First-principles data

amorphous In-Zn oxide (In:Zn = 1:5), O atom (bonded to 1 In and 3 Zn; 2.70 Å from the defect) at an O vacancy (charge +2; the missing O was bonded to 4 Zn; nearest metals Zn at 2.1 Å, Zn at 2.4 Å, Zn at 2.5 Å, Zn at 3.1 Å and Zn at 3.2 Å)
functional: HSE06 on r²SCAN geometries
remark: such values missed their lab check; a learned potential made the glass; includes a lasting rearrangement of the glass
¹⁷O quadrupolar coupling constant C_Q: 3.23 MHz

molybdenum hemicarbide (Mo₂C) (space group Pbcn, no. 60), iron interstitial (Feᵢ)
functional: PBEsol on r²SCAN geometries
remark: not checked against measurements
heat of solution of Fe from bulk iron: 3.61 eV

monoclinic hafnium dioxide, strontium–niobium defect pair (Sr_Hf–Nb_Hf), charge -2, spin 1/2, about C1 symmetry, nucleus: O with 1 Nb at 2.04 Å and 2 Hf at 2.06 to 2.12 Å, 2.04 Å from the atom with the most spin
functional: PBEsol on HSE06 geometries
isotropic ¹⁷O hyperfine constant A_iso: 3.59 MHz
anisotropic part b of the ¹⁷O hyperfine interaction (A∥ = a_iso + 2b): -3.55 MHz
Voronoi atomic spin population ρ: 0.037 electrons

perovskite-type SrTiO₃ in which barium replaces 2 of the strontium atoms and zirconium replaces 2 of the titanium atoms in 8 formula units, disorder modeled by one quasirandom supercell at zero stress
functional: r²SCAN+rVV10
remark: not checked against measurements
total energy minus the combined energy of 0.75 SrTiO₃ and 0.25 BaZrO₃, each in the perovskite structure: 129.9 meV per formula unit

adsorbed HCOOH on chd-precovered (1.3 nm⁻²) Ru(0001), 1.59 nm² cell, chd: 1,3-cyclohexadiene
functional: rev-vdW-DF2
remark: the search may have missed a lower arrangement of the layer
d(O_ads–Ru_surf), shortest: 2.20 Å
maximum O–C bond distance in the adsorbate: 1.31 Å
d_C–H of the adsorbed species: 1.10 Å
d_O–H of the adsorbed species: 1.04 Å

amorphous SiO₂ with 4.1 × 10¹⁴ OH groups/cm², reaction O-H* + Si2Cl6 → O-SiCl3* + SiHCl3 (first ligand exchange; SiCl3 = trichlorosilyl), A_cell = 1.45 nm²
functional: HSE06-D3(BJ)//r²SCAN+rVV10
remark: one patch of a glass that a learned potential made
E_LUMO of the reacted slab vs. vacuum (any gas-phase product removed): -1.94 eV

anatase-phase TiO₂ in which 4 Mg and 8 Sb replace Ti atoms in a cell of 12 formula units, energetically most favorable arrangement found, no external stress, Cm space group, axes of the anatase parent cell with a ≤ b
functional: PBEsol on r²SCAN+rVV10 geometries
remark: not checked against measurements
average Born effective charge of Sb along the a axis: 4.90 e
avg. Sb Born effective charge (BEC, bb component): 4.55 e
mean Z*cc(Sb): 4.55 e
average Born effective charge of Mg along the a axis: 2.11 e
avg. Mg Born effective charge (BEC, bb component): 2.37 e
mean Z*cc(Mg): 2.18 e

divanadium nitride (V₂N) (space group P-31m, no. 162), molybdenum interstitial migration
functional: r2SCAN
Bader charge on Mo at the saddle point: -0.37 e
μ(Mo) at the transition state: 0 μB
defect relaxation volume in the saddle-point configuration: 17.9 Å3
shortest Mo–N separation in the transition-state geometry: 2.20 Å
shortest Mo–V separation in the transition-state geometry: 2.31 Å